DFT results

When Sn₂Ge₅Te₇ (C2/m, #12) is calculated with GGA-PBEsol, the ⟨dNN⟩ (Te site, 6-fold coordination) is 3.005 Å.